Calculated properties

At the r2SCAN+rVV10 level, C19H16N2 (P-1, no. 2) shows a shortest H–N distance of 1.03 Å, a shortest C–H distance of 1.08 Å, a shortest C–N distance of 1.33 Å and a nearest-neighbour spacing d(C–C) of 1.39 Å.
At the r²SCAN level, Yb2O3 (Ia-3, no. 206) shows a bulk elastic modulus of 156 GPa. As measured, it has a bulk modulus of 144.37 GPa (Mn2O3 type, polycrystal, 298 K, adiabatic, resonance).
According to r²SCAN, La3Cu2In9 (Immm, no. 71) has a shortest Cu–In distance of 2.74 Å, a nearest-neighbour spacing d(In–In) of 2.89 Å and a shortest La–In distance of 3.34 Å.
According to r²SCAN, ZrNbMo (I4mm) has a shortest Nb–Mo distance of 2.72 Å and a shortest Zr–Mo distance of 2.92 Å.
At the r²SCAN level, La2Pt2Au (P4/mbm, no. 127) shows an unscreened Drude plasma frequency ħω_p of 3.73 eV, a minimum unscreened ħω_p over polarizations of 3.60 eV, a lowest plasmon energy of 11.09 eV, a plasmonic quality factor −ε_1/ε_2 at 633 nm of 0.15, a fraction of incident sunlight absorbed by an opaque specimen of 44 % and a visible transmittance T_vis at a film thickness of 10 nm of 38 %.
According to r²SCAN, CoRhSi (Cmcm) has a mean atoms-in-molecules (AIM) basin volume for Co of 10.4 Å3, a mean atoms-in-molecules (AIM) basin volume for Rh of 15.7 Å3 and a mean atoms-in-molecules (AIM) basin volume for Si of 10.2 Å3.
At the r²SCAN level, Rb3Pb4F12 (Im-3, no. 204) shows an occupation n_2p per F atom of 5.6 and a band center ε_2p − E_F of occupied F states of -3.33 eV.
According to r2SCAN shifted to the HSE06 gap, perovskite CsCaH3 (Pm-3m, no. 221) has a threshold energy for direct absorption of 10 per micrometer of 4.74 eV, an α_dir(589 nm) of 0.00 per μm and an ideal solar conversion efficiency of a 0.5 micron thick PV cell without phonon-assisted absorption of 0.0 %.
At the r²SCAN level, BaBiBS4 (P21/m) shows an occupation n_3p per S atom of 4.7 and a centre of gravity of the occupied S 3p states with respect to the top of the valence band of -2.17 eV.
According to r²SCAN, RaGeN2 (Cmce) has a mean atomic volume of 17 Å3/atom.
According to r²SCAN, Gd-211 (BaGd2CuO5) has a formation enthalpy of -2.9 eV/atom.
At the r²SCAN level, YbAg3Al2 (Cmmm, no. 65) shows a formation enthalpy of -0.3 eV/atom.
According to r2SCAN+rVV10, Y2Bi (P4/nmm, no. 129) has a bulk elastic modulus of 60 GPa.
At the r²SCAN level, Ba6Si5N2 (Pmmn, no. 59) shows a mean atoms-in-molecules (AIM) basin volume for Ba of 29.7 Å3, a mean atoms-in-molecules (AIM) basin volume for Si of 30.9 Å3 and a mean atoms-in-molecules (AIM) basin volume for N of 19.5 Å3.
According to r²SCAN, Ba2MnNbS6 (Fm-3m) has a formation enthalpy of -1.6 eV/atom.
According to r²SCAN, Ca2AuGa2 (C2/m, no. 12) has a mean atoms-in-molecules (AIM) basin volume for Ca of 15.0 Å3, a mean atoms-in-molecules (AIM) basin volume for Au of 30.6 Å3 and a mean atoms-in-molecules (AIM) basin volume for Ga of 27.8 Å3.
According to r²SCAN, Ba3Rh2In (P21/c, no. 14) has a formation enthalpy of -0.3 eV/atom.
According to r2SCAN+rVV10, γ-NH4I has an electron band mass of 0.31 m_e.
At the r2SCAN shifted to the HSE06 gap level, Li4BiRhO6 (C2, no. 5) shows a refractive index at 589 nm normal to the ab plane of 2.16, an index of refraction for b-polarized light (589 nm) of 2.82 and a real part of the refractive index for E ∥ a at 589 nm of 2.85.
At the r2SCAN+rVV10 level, C9H8Br2O3 (P21, no. 4) shows a mean atoms-in-molecules (AIM) basin volume for C of 8.5 Å3, a mean atoms-in-molecules (AIM) basin volume for H of 5.6 Å3, a mean atoms-in-molecules (AIM) basin volume for O of 16.0 Å3 and a mean atoms-in-molecules (AIM) basin volume for Br of 32.7 Å3.
According to r²SCAN, Sm2Mn12P7 (P-6, no. 174) (remark: metallic, and in good metals electrons carry most of the heat) has a Pugh ratio (K/G) of 1.18, a longitudinal acoustic velocity of 5.41 km s⁻¹, a shear sound velocity of 3.41 km s⁻¹, an average elastic wave velocity v_m of 3.75 km s⁻¹, a Debye temperature θ_D of 459 K and a κ_min of 1.1 W m⁻¹ K⁻¹.
At the r²SCAN level, β-IrSn4 shows a volume-normalized absorption cross section of a small nanosphere in water (400–700 nm) of 10 μm²/μm³ and a volume-normalized absorption cross section of a small nanosphere in water (700–1350 nm) of 4.1 μm²/μm³.
According to r²SCAN, Ti6In2CO (Fm-3m, no. 225) has a total magnetic moment per atom of 0.0 μB/atom.
At the r2SCAN+rVV10 level, MnAsSe4 (C2/m, no. 12) shows a total magnetic moment per atom of 0.4 μB/atom.
According to r²SCAN, PuRhGa (P-62m, no. 189) has a density ρ of 12.1 g/cm3.
According to r²SCAN, Cd2OSe (Pnma, no. 62) has a 450 nm reflectance of 24 %, a 550 nm reflectance of 23 %, a 633 nm reflectance of 23 % and a 650 nm reflectance of 22 %.
At the r²SCAN level, La4Zn2GaAl (R-3m, no. 166) shows an absorptive part of the interband relative permittivity at 3 eV of 10 and an absorptive part of the interband relative permittivity at 5 eV of 5.9.
At the r²SCAN level, Hf4VRu5 (P4/mmm, no. 123) shows a Fermi-level DOS projected onto Hf 5d orbitals (per eV per Hf atom) of 0.16, a Fermi-level DOS projected onto V 3d orbitals (per eV per V atom) of 0.71 and a Fermi-level DOS projected onto Ru 4d orbitals (per eV per Ru atom) of 0.21.
According to r²SCAN, HoZn2 (Imma, no. 74) has a lightness (L*) of 78, a CIELAB a* of 1, a color parameter b* of 11 and a CIELAB chroma C* of 11.
At the r²SCAN level, Ni6In2AlSn3 (Pmm2) shows a nearest-neighbour spacing d(Ni–Ni) of 2.48 Å, a shortest Ni–Al distance of 2.57 Å, a shortest Ni–Sn distance of 2.57 Å and a shortest Ni–In distance of 2.60 Å.
According to r²SCAN, RbSc(CO3)2 (C2/c, no. 15) has an electron band mass of 1.40 m_e.
According to r²SCAN, CaNiRhAs2 (P4/nmm) (remark: metallic, and in good metals electrons carry most of the heat) has a Pugh ratio (K/G) of 2.72, a longitudinal acoustic velocity of 5.09 km s⁻¹, a shear sound velocity of 2.53 km s⁻¹, an average elastic wave velocity v_m of 2.84 km s⁻¹, a Debye temperature θ_D of 330 K and a κ_min of 0.86 W m⁻¹ K⁻¹.